Simulation summary

Within r2SCAN meta-GGA, substitutional Pd on the Si site (PdSi) in RhSi (rhodium silicide) in #62 is found to have a Bader charge on Pd of -0.43 e, a local magnetic moment on Pd of 0 μB, a relaxation volume of 5.1 Å^3, a shortest palladium-silicon distance of 2.43 angstrom and a shortest palladium-rhodium distance of 2.61 angstrom.
Pd migration by the vacancy mechanism in TaSi2 in P6222 (on Ta's site, paired with a vacancy of Ta) was studied in r2SCAN meta-GGA, where its Bader charge on Pd at the saddle point equals -0.62 e, its local magnetic moment on Pd in the transition state equals 0 μB, its defect relaxation volume in the saddle-point configuration equals 4.2 Å^3, its shortest Pd–Si separation in the transition-state geometry equals 2.51 angstrom and its shortest Pd–Ta separation in the transition-state geometry equals 2.98 angstrom.
A surface Pd atom (bonded to 9 Pd, and to C of the adsorbate; 0.1 Å above the adsorbate-free surface's top heavy atom; one of 2 alike) beside intact adsorbed Mo(CO)6 on bare Pd(111) slab (coverage 0.95 per nm²) was studied in r²SCAN on r²SCAN+rVV10 geometries (remark: at best metastable, as a reacted form is lower), where its Pd Bader charge (ground state) equals -0.02 e, its Pd Bader charge (core-hole state, incl. hole charge) equals 0.17 e and its initial-state ΔBE(Pd 3d5/2) range across like atoms (max − min) equals 0.06 eV.
Within r2SCAN meta-GGA, an extra Pd atom in amorphous Ta75Si25 (relaxed from the largest voids, mean over sites) (remark: a learned potential made the glass) is found to have a QB(Pd) at the TS of the lowest-Ea hop of -1.25 e, a VB(Pd) at the TS of the lowest-Ea hop of 18.7 Å^3, a magnetic moment of Pd at the easiest hop's saddle of 0 μB and a Pd nearest-neighbor distance in the transition state of the easiest hop of 2.40 angstrom.
Within r2SCAN meta-GGA, Pd migration by the vacancy mechanism in RuAl in Pm-3m (starting from Pd on Al's site and a vacancy of Al, whose lowest pair has Pd moved to Ru's site) (remark: a structure wasn't relaxed in its final electronic state) is found to have a Bader charge on Pd in the most stable configuration of -1.30 e, a magnetic moment of Pd in the lowest-energy state of 0.03 μB, a defect relaxation volume in the ground state of -2.0 Å^3, a minimum Pd-Al distance in the ground state of 2.59 angstrom and a minimum Pd-Ru distance in the ground state of 2.71 angstrom.
Within r2SCAN meta-GGA, Pd migration by the vacancy mechanism in V2N in P-31m (on V's site, paired with a vacancy of V) is found to have a Bader charge on Pd in the most stable configuration of -0.21 e, a magnetic moment of Pd in the lowest-energy state of 0 μB, a defect relaxation volume in the ground state of 0.3 Å^3 and a minimum Pd-N distance in the ground state of 2.03 angstrom.
Within r2SCAN meta-GGA, Pd-for-Ta substitution in amorphous TaB2 (mean over sites) (remark: a learned potential made the glass) is found to have a Bader charge of Pd of -0.26 e, a Bader region volume of the Pd atom of 14.9 Å^3, a Pd magnetic moment of 0 μB and a nearest-neighbor distance of Pd of 2.13 angstrom.
Within r2SCAN meta-GGA, substitutional Pd (PdTa) in Ta in #136 (the lowest of the inequivalent sites) is found to have a Bader charge on Pd of -1.56 e, a local magnetic moment on Pd of 0 μB, a relaxation volume of -5.1 Å^3 and a shortest palladium-tantalum distance of 2.66 angstrom.